formula; symmetry; system; theory; remark; result
a-InGaZnO (In:Ga:Zn = 5:1:6); -; "O atom (bonded to 2 In and 2 Zn; 3.41 Å from the defect) at interstitial H (charge +1; as a hydroxyl; nearest metals Zn at 2.4 Å, Ga at 2.5 Å, In at 2.7 Å, In at 2.7 Å and In at 3.0 Å)"; r2SCAN meta-GGA; "such values missed their lab check; a learned potential made the glass; includes a lasting rearrangement of the glass; the sign means little, as η is near 1"; "nuclear quadrupole coupling constant C_Q of ¹⁷O 0.77 MHz; asymmetry parameter η of the electric field gradient tensor 0.92"
bare Mo(110); -; "O atom (bonded to C; one of 3 alike) of intact adsorbed Cr(CO)6, coverage 0.89 per nm²"; r2SCAN ΔSCF on r2SCAN+rVV10 geometries; "its lab check passed, but had no case like this; a charge-transfer final state, so the main line may lie higher"; O 1s core-level binding energy relative to EF (calibrated against one experimental peak) 532.77 eV
amorphous In-Ga-Zn oxide (In:Ga:Zn = 1:1:4); -; "Zn atom (neighbours O at 1.88, 1.92 and 2.03 Å; nearest metal Zn at 2.64 Å; 1.77 Å from the defect) at an O vacancy with one H 2.3 Å away (charge 0; as H on metal; the missing O was bonded to 1 In and 3 Zn; the metals nearest to the vacant site are Zn at 1.7 Å, Zn at 1.8 Å, Zn at 1.8 Å, In at 2.3 Å and Ga at 3.6 Å)"; r2SCAN meta-GGA; "a learned potential made the glass; it may ionize in a larger cell; this form is never the stable one in HSE06"; "s-like net spin within the atom's PAW radius 0.028 electrons; p-projected spin density integrated over the atomic PAW sphere 0.045 electrons; l = 2 spin population in the atom's PAW augmentation sphere 0.016 electrons"
Ba-site-substituted BaZrO3 in the perovskite structure (1 Cd per 8 f.u.); -; stress-free, space group Pm; DFT (PBEsol); not checked against measurements; calculated band gap Eg 3.21 eV
divanadium nitride; P-31m; K diffusion via vacancies, substitutional on the V site, paired with a V vacancy, chemical potentials limited by the elemental phases or spontaneous vacancy formation, competing compounds neglected; RPBE on r2SCAN geometries; "the same calculation in r2SCAN missed its lab check; diffusion in real samples may be far faster"; "diffusion activation energy at the equilibrium vacancy concentration under V-rich conditions 4.18 eV; diffusion activation energy at the equilibrium vacancy concentration under N-rich conditions 2.91 eV"
anatase TiO2; I41/amd; Ni on Ti's site, charge -2, spin 1, about D2d symmetry; HSE06 hybrid DFT; -; "net spin magnetization summed over all Ni sites 1.74 electrons; net spin magnetization summed over all O sites 0.20 electrons; net spin magnetization summed over all Ti sites 0.06 electrons"
dissociation of adsorbed SiCl2I2 into adsorbed SiClI2 and Cl on the Co/Si-terminated CoSi2(110) surface; -; -; optB88-vdW//rev-vdW-DF2; the same calculation in rev-vdW-DF2 missed its lab check; "Ea from the adsorbed reactant 0.57 eV; Ea,app (from the gas-phase reactant) -0.51 eV"
bare Ir(111); -; ordered monolayer of the carboxylic acid C7H6O2 (R-COOH → RCOO* + ½ H2, R = phenyl), 3.93 molecules per nm², 2 per cell; rev-vdW-DF2; "this kind of calculation missed its lab check; such tilts were far too large"; average tail tilt angle from the surface normal 19 degrees